formula & system & theory & remark & result \\
\hline
amorphous SiO2 with 4.1×10¹⁴ OH/cm² & reaction O-H* + HfCp2Me2 → O-Hf(C5H5)2Me* + CH4 (HfCp2Me2 = bis(cyclopentadienyl)dimethylhafnium), cell footprint 1.45 nm² & optB88-vdW//r²SCAN+rVV10 & not checked against measurements; one patch of a glass that a learned potential made; the slab has a lower form & final-state energy with products adsorbed, relative to reactants at infinite separation -2.96 eV; ΔE_rxn (separated reactants → separated products) -2.74 eV; energy of desorption of the volatile product 0.22 eV \\
reaction Ru(cymene)* → Ru(cyclo[C(C(CH3)2)CHCHC(CH3)CHCH])* + H* on Ru(0001) & cymene: p-cymene & r²SCAN+rVV10//rev-vdW-DF2 & this method puts whole depositions too far uphill & ΔrE for separately adsorbed species -0.67 eV \\
clean α-Al2O3(0001) surface & etch step *AlCl2 + HCl(g) → *AlCl2-Cl + H (on 1 O) (HCl splitting its H-Cl bond; once the site has reacted with 2 HCl), simulation cell with a 1.37 nm² cross-section parallel to the surface & RPBE//r²SCAN+rVV10 & not checked against measurements; other bonds change too & energy of the product relative to the separated reactants -2.37 eV \\
(001)-(2×1) surface of Si with a Ge surface layer one atom thick, clean away from the reaction site & reaction Ge2H5* → GeH2* + GeH3* (decomposition of an adsorbed fragment; the group's GeH3 moves to a surface Ge atom that is three or more bonds from its site, and its Ge atom bonds to a surface Ge atom that is bonded to its site) at the two atoms of one dimer (Ge-Ge2H5 and Ge-H), cell cross-section 2.36 nm² parallel to the surface & rev-vdW-DF2//r²SCAN+rVV10 & not checked against measurements & ΔEr (product at best site found) -0.35 eV \\
amorphous RuO2 film on Ru(0001) bearing 3.8 OH/nm² (model of the native oxide on Ru) & reaction O-H* + Ru(tmm)(CO)3 → O-Ru(CO)3(tmm·H)* (Ru(tmm)(CO)3 = tricarbonyl(trimethylenemethane)ruthenium) at a full inhibitor layer of butanethiol (bound by BuSH + OH* → C4H9S* + H2O; 3.8 per nm²), less one molecule per cell,, cell footprint 1.57 nm² & optB88-vdW//r²SCAN+rVV10 & not checked against measurements; its electronic state is in doubt; one patch of a glass that a learned potential made; the reference layer relaxed to a lower form & final-state energy with products adsorbed, relative to reactants at infinite separation 0.71 eV \\
the reaction HI* + O* → OH* + I* on Si-terminated MnP-type RhSi(011) (axes b < a < c) & - & RPBE//rev-vdW-DF2 & not checked against measurements & ΔrE for separately adsorbed species -2.33 eV \\
the reaction CHNH* → HCN* + H* on Ni/Si-terminated NiSi(010) (axes b < a < c) & - & RPBE//rev-vdW-DF2 & not checked against measurements & ΔrE for separately adsorbed species 0.22 eV \\
*BHF2 → *BF2 + *H over Mo(321) & - & rev-vdW-DF2 & not checked against measurements & ΔrE for separately adsorbed species -0.17 eV \\
Ti–ring bond cleavage in Ti(cyclo[CCHCHCHCH])Cl3* yielding TiCl3* and cyclo[CCHCHCHCH]* on an N/Ti-terminated TiN(100) slab & - & optB88-vdW//rev-vdW-DF2 & this method puts whole depositions too far uphill & ΔrE for separately adsorbed species 1.64 eV \\
amorphous Si3N4, surface groups: 4.3 NH2/nm² + 4.3 NH/nm² & reaction N-H* + Hf(NMe2)4 → N-Hf(NMe2)3* + HNMe2 (Hf(NMe2)4 = tetrakis(dimethylamido)hafnium) at a full inhibitor layer of butanoic acid (bound by nPrCOOH + NH2* → C4H7O2* + NH3; 4.3 per nm²), less one molecule per cell,, cell footprint 1.16 nm² & ωB97M-V//r²SCAN+rVV10 & not checked against measurements; its edge-sharing tetrahedra may be unusually reactive; one patch of a glass that a learned potential made; the separated products may be too high; the slab has a lower form & ΔE_rxn (separated reactants → separated products) 0.85 eV \\
surface reaction SiC* → C* + Si* over the Al-terminated (110) plane of Al3Ta & - & optB88-vdW//rev-vdW-DF2 & not checked against measurements & ΔrE for separately adsorbed species 1.32 eV \\
the reaction cyclo[CH(SiI3)CHCHCHCH]* → (Cp)* + SiI3* on Si-terminated TaSi2(10-12) & - & r²SCAN+rVV10//rev-vdW-DF2 & not checked against measurements & ΔrE for separately adsorbed species -0.56 eV \\
the reaction SiH2I* → SiH2* + I* on Si-terminated NiSi2(111) & - & RPBE//rev-vdW-DF2 & not checked against measurements & ΔrE for separately adsorbed species -0.06 eV \\
*NH3 → *NH2 + *H on C54-TiSi2(111) (Si-terminated) & - & RPBE//rev-vdW-DF2 & not checked against measurements & ΔrE for separately adsorbed species -0.21 eV \\
clean W(110) & reaction WOCl4 → WOCl3* + Cl* at a full inhibitor layer of butanethiol (bound by BuSH → C4H9* + S* + ½ H2; 2.7 per nm²), less one molecule per cell,, cell footprint 1.48 nm² & r²SCAN+rVV10 & not checked against measurements & final-state energy with products adsorbed, relative to reactants at infinite separation -4.29 eV \\
amorphous TiO2 with 4.1×10¹⁴ OH/cm² & reaction [C4H9S]* + TiCl4 → Cl* + [C4H9S]TiCl3 at a full inhibitor layer of butanethiol (bound by BuSH + OH* → C4H9S* + H2O; 2.7 per nm²), less one molecule per cell,, cell footprint 1.46 nm² & r²SCAN+rVV10 & not checked against measurements; in the adsorbed product the ligand only bridges to the surface; one patch of a glass that a learned potential made & final-state energy with products adsorbed, relative to reactants at infinite separation -1.19 eV \\
clean Cu(111) & reaction [C2H3O2]* + HfCp2Cl2 → Cl* + [C2H3O2]Hf(C5H5)2Cl* (HfCp2Cl2 = dichlorobis(cyclopentadienyl)hafnium) at a full inhibitor layer of acetic acid (bound by AcOH → C2H3O2* + ½ H2; 6.7 per nm²), cell footprint 1.48 nm² & r²SCAN+rVV10 & not checked against measurements; a surface atom is drawn up, over an unknown barrier & final-state energy with products adsorbed, relative to reactants at infinite separation 0.71 eV \\
AlN(0001) slab in which three of every four top aluminum atoms carry NH2 and the fourth carries NH3 & reaction N-H* + MoO2(acac)2 → N-MoO(OH)(acac)2* (MoO2(acac)2 = bis(acetylacetonato)dioxomolybdenum), cell footprint 1.00 nm² & HSE06-D3(BJ)//r²SCAN+rVV10 & not checked against measurements; other bonds change too; the polar slab has an unscreened field & energy of the adsorbed products relative to the separated reactants, with surface annealing -0.85 eV \\
cleavage of iodine from surface-bound AlI2, with AlI and I both staying adsorbed, on θ-CuAl2(001) terminated by aluminum & - & optB88-vdW//rev-vdW-DF2 & this method puts whole depositions too far uphill & ΔrE for separately adsorbed species 0.28 eV \\
a-WO3 surface (4.1 OH nm⁻²) representing the native oxide of tungsten & reaction OH* + aniline → NHPh* + H2O, cell footprint 1.46 nm² & ωB97M-V//r²SCAN+rVV10 & not checked against measurements; one patch of a glass that a learned potential made & ΔE_rxn (separated reactants → separated products) -0.03 eV; ΔEr for non-interacting reactants going to non-interacting products, with the surface annealed -0.12 eV \\
reaction Ru(CH3C(O)CC(CH3)O)(acac)2* → Ru(acac)2* + CH3C(O)CC(CH3)O* on Ru/Si-terminated CsCl-type RuSi(110) & acac: acetylacetonate & r²SCAN+rVV10//rev-vdW-DF2 & this method puts whole depositions too far uphill & ΔrE for separately adsorbed species -0.25 eV \\
cleavage of hydrogen from surface-bound CHC, with C2 and H both staying adsorbed, on tetragonal MoSi2(112) terminated by silicon & - & r²SCAN+rVV10//rev-vdW-DF2 & not checked against measurements & ΔrE for separately adsorbed species 1.11 eV \\
formation of 2 O* from surface-bound O2 on the (111) facet of Ir with an adlayer of 1.9 acetylacetonate ligands per nm² & 1.61 nm² cell, acac: acetylacetonate & rev-vdW-DF2 & not checked against measurements; an adsorbed state may be short-lived & ΔrE for separately adsorbed species -2.10 eV \\
C2H5(a) → CH3(a) + CH2(a), IrAl(110), Al/Ir termination & - & RPBE//rev-vdW-DF2 & not checked against measurements & ΔrE for separately adsorbed species 0.48 eV \\
SiClCH3* → CH3* + SiCl* reaction on silicon-terminated PtSi(011) (axes b < a < c) & - & optB88-vdW//rev-vdW-DF2 & not checked against measurements & ΔrE for separately adsorbed species -0.45 eV \\
the reaction Co(Cp)* → Co(cyclo[CCHCHCHCH])* + H* on Co(0001) & - & rev-vdW-DF2 & this method puts whole depositions too far uphill & ΔrE for separately adsorbed species 0.10 eV \\
cleavage of adsorbed TaNI4 into adsorbed TaI4 and one N adatom on the N-terminated (10-11) face of epsilon-TaN & - & RPBE//rev-vdW-DF2 & this method puts whole depositions too far uphill & ΔrE for separately adsorbed species 0.62 eV \\
reaction HfI* → Hf* + I* on Si-terminated HfSi(210) (axes b < c < a) & - & optB88-vdW//rev-vdW-DF2 & this method puts whole depositions too far uphill & ΔrE for separately adsorbed species 0.95 eV \\
*CH2CHC → *CHCHC + *H over Rh(211) & - & RPBE//rev-vdW-DF2 & not checked against measurements & ΔrE for separately adsorbed species -0.21 eV \\
otherwise clean Si(001)-2×1 & reaction Si2H5* → SiH2* + SiH3* (decomposition of an adsorbed fragment; the group's SiH3 moves to a surface Si atom that is three or more bonds from its site, and its Si atom bonds to a surface Si atom that is bonded to its site) at neighbouring atoms of two dimers in one row (Si-Si2H5 and Si-H), 2.36 nm² cell & rev-vdW-DF2//r²SCAN+rVV10 & not checked against measurements; a bare dimer is flat rather than buckled in some state; its electronic state is in doubt & ΔEr (product at best site found) -0.81 eV \\
Ga2O3 (amorphous) & reaction Ga-O + H2O → Ga-OH + H-O of one molecule with one Ga-O bond, averaged over 3 representative bonds & r²SCAN+rVV10 & this method missed its lab check on reaction energies; a learned potential made the glass; the search is unsure in glasses with a metal; many such bonds gave no path; at some sites the attacked bond doesn't fully break & reaction energy relative to the gas-phase molecule and the pristine glass (negative = exothermic) -0.34 eV \\
the reaction Al(CH3CH(CH3)O)(N(CH3)2)2* → Al(N(CH3)2)2* + CH3CH(CH3)O* on Al-terminated Al3Ti(110) & - & optB88-vdW//rev-vdW-DF2 & this method puts whole depositions too far uphill & ΔrE for separately adsorbed species 0.06 eV \\